According to ωB97M-V//ωB97X-D3(BJ), the gas-phase dissociative electron attachment e⁻ + CoCp(CO)(OH2) → CoCp(OH2)⁻ (rearranged) + CO (remark: not checked against measurements; a ground state's spin is unsure) has a thermochemical threshold energy at 0 K of -0.11 eV.
According to PBE0-D3(BJ)//ωB97X-D3(BJ), the gas-phase dissociative ionization e⁻ + SeMe(NHtBu) → SeMe⁺ + NHtBu + 2 e⁻ (remark: not checked against measurements) has a thermochemical threshold energy at 0 K of 11.04 eV.
According to PBE0-D3(BJ)//ωB97X-D3(BJ), the gas-phase ion-pair formation e⁻ + Ti(vinyl)(NMe2)3 → Ti(vinyl)(NMe2)2⁺ + NMe2⁻ + e⁻ (remark: not checked against measurements) has a thermochemical threshold energy at 0 K of 8.64 eV.
At the CCSD(T)//ωB97X-D3(BJ) level, the gas-phase dissociative electron attachment e⁻ + AlBr3(py) → AlBr2(py)⁻ (as loosely held pieces) + Br (py: pyridine) (remark: not checked against measurements; a ground state's spin is unsure) shows a thermochemical threshold energy at 0 K of 3.03 eV.
At the PBE0-D3(BJ)//ωB97X-D3(BJ) level, the gas-phase ion-pair formation e⁻ + YCp2Br → YCp2⁺ + Br⁻ + e⁻ (remark: not checked against measurements) shows a thermochemical threshold energy at 0 K of 6.33 eV.
At the r2SCAN-D4//ωB97X-D3(BJ) level, the gas-phase dissociative electron attachment e⁻ + TiCl3(hmds) → TiCl2(hmds)⁻ + Cl (hmds: bis(trimethylsilyl)amido) (remark: not checked against measurements) shows a thermochemical threshold energy at 0 K of 3.00 eV.
According to PBE0-D3(BJ)//ωB97X-D3(BJ), the gas-phase dissociative ionization e⁻ + SnF(hmds) → Sn(hmds) + F⁺ + 2 e⁻ (hmds: bis(trimethylsilyl)amido) (remark: not checked against measurements) has a thermochemical threshold energy at 0 K of 22.54 eV.
According to PBE0-D3(BJ)//ωB97X-D3(BJ), the gas-phase dissociative electron attachment e⁻ + GaCl2(hmds) → GaCl2⁻ + hmds (hmds: bis(trimethylsilyl)amido) (remark: not checked against measurements) has a thermochemical threshold energy at 0 K of 0.84 eV.
According to CCSD(T)//ωB97X-D3(BJ), dissociative electron ionisation of isolated Co(CO)3(NO) (products: Co(CO)2(NO), CO⁺, 2 e⁻) (remark: not checked against measurements; some of this molecule's thresholds have a large triples correction) has a thermochemical threshold energy at 0 K of 15.75 eV.
At the ωB97M-V//ωB97X-D3(BJ) level, the gas-phase dissociative ionization e⁻ + Mg(OH)(dmap) → Mg(dmap)⁺ + OH + 2 e⁻ (dmap: 1-dimethylamino-2-propoxo) (remark: not checked against measurements) shows a thermochemical threshold energy at 0 K of 10.72 eV.
According to ωB97M-V//ωB97X-D3(BJ), the gas-phase ion-pair formation e⁻ + Se(NMe2)(OH) → Se(OH)⁻ + NMe2⁺ (rearranged) + e⁻ (remark: not checked against measurements) has a thermochemical threshold energy at 0 K of 6.25 eV.
According to B2GP-PLYP-D3(BJ)//ωB97X-D3(BJ), the gas-phase dissociative ionization e⁻ + AlH(NMe2)2 → AlH(NMe2) + NMe2⁺ (rearranged) + 2 e⁻ (remark: not checked against measurements) has a thermochemical threshold energy at 0 K of 9.64 eV.
At the CCSD(T)//ωB97X-D3(BJ) level, the gas-phase ion-pair formation e⁻ + SnMe3(NMe2) → SnMe3⁻ + NMe2⁺ (rearranged) + e⁻ (remark: not checked against measurements) shows a thermochemical threshold energy at 0 K of 6.93 eV.
At the PBE0-D3(BJ)//ωB97X-D3(BJ) level, the gas-phase dissociative ionization e⁻ + Ge(OH)(iPr-amd) → Ge(OH) + iPr-amd⁺ (rearranged) + 2 e⁻ (iPr-amd: N,N'-diisopropylacetamidinato) (remark: not checked against measurements) shows a thermochemical threshold energy at 0 K of 9.26 eV.
At the r2SCAN-D4//ωB97X-D3(BJ) level, the gas-phase ion-pair formation e⁻ + Cr(C6H6)(CO)3 → Cr(C6H6)(CO)2⁻ + CO⁺ + e⁻ (remark: not checked against measurements; the double hybrid and the other functionals disagree) shows a thermochemical threshold energy at 0 K of 14.82 eV.
According to r2SCAN-D4//ωB97X-D3(BJ), the gas-phase dissociative electron attachment e⁻ + ZrCl3(dmae) → ZrCl2(dmae) + Cl⁻ (dmae: 2-dimethylaminoethoxo) (remark: not checked against measurements) has a thermochemical threshold energy at 0 K of 1.40 eV.